First-principles data

A (110)-oriented film of Li2AgCd (thickness of about 9 Å, with substitution of the outermost Ag by Hg) was studied in GGA-PBE, where its workfunction equals 3.83 eV. Within vdW-DF2, a neutral missing C atom (site 1 of 4) in monoclinic Ti4Mo4C5 (space group Cm, monoclinic) (26 atoms/cell) is found to have a N(E) within ~0.4 eV of E_F of 0.648 states/eV per atom.